DFT results

DFT (PBEsol) predicts that ordered AlP0.4As0.2Sb0.4 in #44 has a directionally averaged hole effective mass (harmonic mean) of 0.316 m_0, a Hill-averaged shear modulus G_H of 36.63 GPa, an E_VRH of 93.18 GPa, a ν_VRH of 0.272 and an estimated Vickers hardness (empirical correlation) of 5.531 GPa.

GAM gives ordered Mg0.5Zn0.5Se(110) surface in #33 (10.7 Å film) (remark: doubtful: it includes the strain energy of another functional's geometry) a γ_surf of 0.53 J/m^2.

DFT (PBEsol) predicts that CuSbTe(010) surface in #62 (8.6 Å film) has a work function Φ of 4.73 eV.

DFT (PBEsol) gives Pd4Pt4Sn in #139 a volume per atom of 15.2 Å³/atom.

DFT (PBEsol) predicts that MgY2Te4 in #141 has a calculated largest energy gap near the Fermi level of 0.527 eV and a calculated HOMO-LUMO gap of 0.527 eV.

HSE06 hybrid DFT gives Ba2Ag(10-10) surface in #164 (16.4 Å film) (remark: doubtful: it includes the strain energy of another functional's geometry) a γ_surf of 0.37 J/m^2.

HSE06 hybrid DFT predicts that a neutral vacant gallium site (Va_{Ga}) (site 3 of 3) in ordered YGa0.75Al0.25 in #25 (32-atom cell) has an electronic density of states near the Fermi level (within about 0.4 eV) of 0.649 states/eV per atom.

N12 gives nickel on the gold site (Ni_{Au}) (4-fold site) in FrAuCl3 in #139 (1 in 8) a calculated HOMO-LUMO gap of 0.000 eV.

PET-MAD-S 1.6+D3(BJ) (machine-learned potential) gives ordered Al0.625In0.125Ga0.25Te0.5Se0.5 in #6 a bulk elastic modulus of 27 GPa.

DFT (PBEsol) predicts that silver thioarsenate in #121 has an E_f of -0.08 eV per atom.

DFT (PBEsol) gives Li5ReN4(010) surface in #59 (13.4 Å film) a γ_surf of 0.98 J/m^2.

HSE06 hybrid DFT gives KGdS2(11-20) surface in #166 (6.1 Å film) a net magnetization of 1.75 μB per atom.

HISS gives Sn substituting for Ta in CuTa2O6 in Immm (1 in 8) a calculated HOMO-LUMO gap of 0.000 eV, a total spin moment m_s of the cell of 3 μ_B and a maximum site-projected spin moment of 0.785 μ_B.

DFT (PBEsol) gives Hf2Pd2Au in #63 a bulk elastic modulus of 167 GPa.

DFT (PBEsol) predicts that a neutral vacant boron site (Va_{B}) in NaBH3 in #2 (60-atom cell, from the pure elements) has an E_form of 2.46 eV.

r2SCAN meta-GGA predicts that a neutral nitrogen interstitial (N_{i}) in Pt4Cu3Sn in #139 (32-atom cell) has an electronic density of states near the Fermi level (within about 0.4 eV) of 0.376 states/eV per atom.

DFT-LDA gives a (001)-cut slab of MgZrN2 (about 11 Å thick ({11-20} on the underlying hexagonal axes), with Cd for the outermost Mg) an ionisation energy of 4.11 eV.

SevenNet-0 (machine-learned potential) gives aluminum on the boron site (Al_{B}) in Pt3B in #17 (1 in 8) a substitution energy of -0.98 eV.

r²SCAN+D3(BJ) predicts that silicon on the gallium site (Si_{Ga}) (next to 1 Au and 4 Te) in AuGaTe2 in #1 (1 in 8) has a lattice constant a of 4.348 Å, a cell length b of 7.454 Å, a cell parameter along the c axis of 8.184 Å, a mean dopant-site bond length (CN = 5) of 2.720 Å and a relative change in volume per atom of -1.411 %.

PBEsol+D3(BJ) predicts that BaCd2(110) surface in #74 (11.0 Å film) has an electronic density of states near the Fermi level (within about 0.2 eV) of 0.837 states/eV per atom.

HSE06 hybrid DFT gives FeNbGe2(100) surface in #129 (3.6 Å film) a calculated VBM–CBM gap of 0.00 eV.

HSE06 hybrid DFT predicts that a neutral Cu vacancy in CaCu2Zn9 in P6/mmm (36-atom cell, from the pure elements) (remark: doubtful: it includes the strain energy of another functional's geometry) has an E_form of 0.65 eV.

r²SCAN+D3(BJ) gives a 2D slab of Pd2S3 in #59 (2 layers) an ionisation energy of 5.10 eV.

r²SCAN+D3(BJ)-ATM gives Ca2LaTaO6(010) surface in #12 (8.8 Å film) (remark: doubtful: the cells may differ in a second way, such as a distortion that only some of them made, so their differences needn't come from the stated change) a calculated E_g^dir of 2.808 eV.

r²SCAN+rVV10 gives Mg3Cd2HgS6 in #8 a calculated largest energy gap near the Fermi level of 1.965 eV and a calculated HOMO-LUMO gap of 1.965 eV.

SevenNet-0 (machine-learned potential) predicts that V8Al4CN3 in #164 has a bulk elastic modulus of 197 GPa.

DFT (PBEsol) predicts that a neutral vacant tantalum site (Va_{Ta}) in Mg2FeTaO6 in #146 (40-atom cell) (remark: not the ground state; doubtful) has a calculated largest energy gap near the Fermi level of 0.416 eV.

rMS-RPBEl predicts that cobalt on the nickel site (Co_{Ni}) (site 2 of 2) in TiNi4Al5 in #123 (1 in 16) has an electronic density of states near the Fermi level (within about 0.4 eV) of 0.519 states/eV per atom.

HSE06 hybrid DFT gives Rb2MnHgCl6 in #148 (remark: not the ground state; doubtful) a directionally averaged hole effective mass (harmonic mean) of 0.577 m_0.

rVV10 predicts that ZrSn2Se6 in #162 (remark: doubtful: it relaxed to a cell whose proportions differ from the given one's by over 8%) has a lowest ω_opt(Γ) (< 0 if imaginary) of -31.05 cm^-1.

r²SCAN+D3(BJ) gives Te substituting for S (site 5 of 5) in HgZn5S5Se in P3m1 (1 in 20) a substitution energy of 1.34 eV.

MS1 predicts that HgGeS in #156 (remark: doubtful: it includes the strain energy of another functional's geometry) has an E_f of -0.10 eV per atom.